- single Sn atom on freestanding 1T-PtSe₂ monolayer with one Se vacancy in the top Se layer, adsorption minimum, atom coming from beneath the sheet: r²SCAN+rVV10 (remark: this method missed its lab check) vertical displacement from the sheet midplane, upward positive -2.65 angstrom
- one Mo atom on free-standing monolayer 1H-WSe2 with O in place of one Se of the upper face, at its deepest site: r²SCAN+rVV10 (remark: a lower state that displaces an atom of the sheet isn't counted) vertical displacement from the sheet midplane, upward positive -1.54 angstrom, Bader partial charge of molybdenum 0.81 e, m_Hirshfeld(Mo) 0.00 Bohr magnetons, total spin moment of the cell 0 Bohr magnetons, shortest Mo–W interatomic distance 2.19 angstrom, shortest Mo–Se interatomic distance 2.39 angstrom
- single Sc atom on freestanding GaS monolayer with one S vacancy in the top S layer, adsorption minimum, atom coming from beneath the sheet: r²SCAN+rVV10 (remark: this method missed its lab check) vertical displacement from the sheet midplane, upward positive -3.72 angstrom
- single Cu atom on freestanding monolayer h-BN with one N vacancy, adsorption minimum, atom coming from beneath the sheet: r²SCAN+rVV10 (remark: this method missed its lab check) vertical displacement from the sheet midplane, upward positive -1.64 angstrom
- one Cr atom on suspended single-layer 1H-MoS₂ with a pair of neighbouring V_S in the upper face, saddle-point geometry for through-sheet diffusion: r²SCAN+rVV10 vertical displacement from the sheet midplane, upward positive 0.45 angstrom, Bader partial charge of chromium 0.67 e, m_Hirshfeld(Cr) 1.79 Bohr magnetons, total spin moment of the cell 2 Bohr magnetons, shortest Cr–Mo interatomic distance 2.22 angstrom, shortest Cr–S interatomic distance 2.31 angstrom
- one In atom on free-standing monolayer 1H-MoS2 with one S vacancy in the upper face, where it lands from below: r²SCAN+rVV10 (remark: this method missed its lab check) vertical displacement from the sheet midplane, upward positive -3.71 angstrom
- one Al atom on suspended single-layer 1H-WSe₂ with a pair of neighbouring V_Se in the upper face, adsorption minimum, atom coming from beneath the sheet: r²SCAN+rVV10 (remark: this method missed its lab check) vertical displacement from the sheet midplane, upward positive -3.48 angstrom
- one Mo atom on free-standing monolayer 1H-MoSe2 with one Se vacancy in the upper face, at the transition state for passing through: r²SCAN+rVV10 (remark: the top is a crossing of two electronic states) vertical displacement from the sheet midplane, upward positive -2.65 angstrom, Bader partial charge of molybdenum 0.82 e, m_Hirshfeld(Mo) 2.54 Bohr magnetons, total spin moment of the cell 2 Bohr magnetons, shortest Mo–Se interatomic distance 2.36 angstrom, nearest-neighbour Mo-Mo distance 2.72 angstrom